{"formula": "Ga₄ZnBa₃", "sg": "Pmmn", "xc": "DFT (r2SCAN)", "CIELAB lightness": 77, "CIELAB a*": -4, "color parameter b*": 3, "C* (CIELAB color)": 5}